Simulation summary

YSc4Pd5 (space group P4/mmm) by r²SCAN => ħω_ph at 50% of cumulative ρ(77 K) 8.9 meV
MnCO3 (space group P2/c) by r²SCAN+U => average Mn vibrational frequency ω_av 182 cm^-1, average C vibrational frequency ω_av 1013 cm^-1, average O vibrational frequency ω_av 513 cm^-1
Ta12MoO33 (space group C2) by r²SCAN (remark: signs depend on the cell's orientation) => r32 -0.25 pm/V, r12 0.22 pm/V, r41 0.15 pm/V, r22 -0.15 pm/V, r63 0.15 pm/V, r43 -0.06 pm/V
B6 Ba7 Ge1 O18 (space group R-3, rhombohedral) by r²SCAN => average on-site force constant of Ba 109 N/m, average on-site force constant of Ge 372 N/m, average on-site force constant of B 591 N/m, average on-site force constant of O 289 N/m
pyrochlore Sc2Si2O7 (space group Fd-3m) by r²SCAN (remark: has imaginary modes; without LO-TO splitting) => highest optical phonon frequency at Γ 879 cm^-1
stannite Cu2CdGeS4, conduction-band electrons by HSE06 + spin-orbit coupling => maximum PF/τ at 300 K 1.7 ×10¹⁰ W/(m K² s), maximum PF/τ at 600 K 6.2 ×10¹⁰ W/(m K² s), maximum PF/τ at 900 K 14 ×10¹⁰ W/(m K² s)
P4 Th3 (space group I-43d, cubic), conduction-band electrons by r²SCAN + spin-orbit coupling (remark: The undoped crystal's own electrons and holes change the coefficient by 10 μV/K or more up to 10¹⁹ per cm³ at 600 K and up to 10¹⁹ at 900 K, and the second set's often at heavier doping and lower temperature too. Those values hang on the gap, and on giving electrons and holes the same relaxation time. r2SCAN usually makes a gap too narrow. HSE06 gives these bands a gap of 0.55 eV) => maximum PF/τ at 300 K 4.5 ×10¹⁰ W/(m K² s), maximum PF/τ at 600 K 12 ×10¹⁰ W/(m K² s), maximum PF/τ at 900 K 29 ×10¹⁰ W/(m K² s)
C18H14CuN8 (space group P-1) by r²SCAN+rVV10 => average Cu vibrational frequency ω_av 184 cm^-1, average C vibrational frequency ω_av 833 cm^-1, average N vibrational frequency ω_av 615 cm^-1, average H vibrational frequency ω_av 1644 cm^-1
B2 TiRu (space group Pm-3m) by r²SCAN => Raman scattering efficiency of the most intense mode 0 ×10⁻⁹ per cm per sr, total Raman scattering efficiency 0 ×10⁻⁹ per cm per sr
Ba2 Ga1 Ge1 N1 (space group P2_1/m, monoclinic), at 300 K by r²SCAN+rVV10 => lattice thermal conductivity (κ_l) along [100] 2.3 W m⁻¹ K⁻¹, LTC along the b-axis 3.9 W m⁻¹ K⁻¹, κ_L,c 2.0 W m⁻¹ K⁻¹
Rb2PoSe4 (space group C2/m), at 300 K by r²SCAN+rVV10 => frequency below which phonons contribute 50% of κ_L in 100 nm grains 35 cm^-1, frequency below which phonons contribute 90% of κ_L in 100 nm grains 98 cm^-1
CaAg2O4 (space group I41/a) by r²SCAN => mean atomic volume 12.7 Å³/atom
SrBON (space group P21/c) by r²SCAN => square root of the per-axis mean-square displacement (MSD) of Sr at 0 K 0.040 Å, square root of the per-axis mean-square displacement (MSD) of B at 0 K 0.052 Å, square root of the per-axis mean-square displacement (MSD) of O at 0 K 0.059 Å, square root of the per-axis mean-square displacement (MSD) of N at 0 K 0.056 Å
Al1 Sb1 Te1 Zn1 (space group R3m, rhombohedral) by r²SCAN (remark: signs depend on the cell's orientation) => SHG coefficient d33 71.5 pm/V, SHG coefficient d22 -46.5 pm/V, SHG coefficient d31 -36.9 pm/V
Mg1 S3 Zn2 (space group Cmc2_1, orthorhombic), p-type transport by HSE06 + spin-orbit coupling => thermopower S with 1e+18 carriers/cm³ at 600 K 696 μV/K, thermopower S with 1e+19 carriers/cm³ at 600 K 498 μV/K, thermopower S with 1e+20 carriers/cm³ at 600 K 304 μV/K, thermopower S with 1e+21 carriers/cm³ at 600 K 134 μV/K
F1 N1 Sr2 (space group Fd-3m, cubic) by r²SCAN (remark: without LO-TO splitting) => highest optical phonon frequency at Γ 466 cm^-1
Al1 Ca2 Cr1 O5 (space group Ima2, orthorhombic) by r²SCAN+U => square root of the per-axis mean-square displacement (MSD) of Ca at 0 K 0.047 Å, square root of the per-axis mean-square displacement (MSD) of Al at 0 K 0.042 Å, square root of the per-axis mean-square displacement (MSD) of Cr at 0 K 0.036 Å, square root of the per-axis mean-square displacement (MSD) of O at 0 K 0.056 Å
Co1 Mg1 O4 Si1 (space group Pnma, orthorhombic), at 600 K by r²SCAN+U => median heat-carrier MFP 13 nm, median velocity of the phonons responsible for heat conduction 3.9 km/s, median τ of heat-carrying phonons 3.2 ps
Ba2 Bi1 In1 Se5 (space group Cmc2_1, orthorhombic) by r²SCAN+rVV10 => average on-site force constant of Ba 64 N/m, average on-site force constant of Bi 97 N/m, average on-site force constant of In 133 N/m, average on-site force constant of Se 81 N/m
Bi3 O7 Ta1 (space group C222_1, orthorhombic) by r²SCAN => n (E ∥ a) 2.432, refractive index n_b (E ∥ b) 2.482, n (E ∥ c) 2.441
Cr1 P1 S3 Se1 (space group C2/m, monoclinic), at 300 K by r²SCAN+rVV10 => median heat-carrier MFP 74 nm, median velocity of the phonons responsible for heat conduction 2.6 km/s, median τ of heat-carrying phonons 25 ps
Co3 Fe1 O16 P4 (space group Pm, monoclinic) by HSE => electronic dielectric constant 4.03, refractive index n 2.01, birefringence magnitude 0.287, sub-bandgap reflectance 0.112, electronic polarizability α_e 32.4 Å³ per formula unit
Bi1 Co1 Zr1 (space group F-43m, cubic), p-type transport by r²SCAN + spin-orbit coupling (remark: The undoped crystal's own electrons and holes change the coefficient by 10 μV/K or more up to 10¹⁹ per cm³ at 900 K, and the second set's often at heavier doping and lower temperature too. Those values hang on the gap, and on giving electrons and holes the same relaxation time. HSE06 gives these bands a gap of 1.24 eV) => maximum PF/τ at 300 K 38 ×10¹⁰ W/(m K² s), maximum PF/τ at 600 K 95 ×10¹⁰ W/(m K² s), maximum PF/τ at 900 K 130 ×10¹⁰ W/(m K² s)
Ag1 In3 P2 Te2 (space group P-4m2, tetragonal), conduction-band electrons by HSE06 + spin-orbit coupling => thermopower S with 1e+18 carriers/cm³ at 900 K -298 μV/K, thermopower S with 1e+19 carriers/cm³ at 900 K -160 μV/K, thermopower S with 1e+20 carriers/cm³ at 900 K -96 μV/K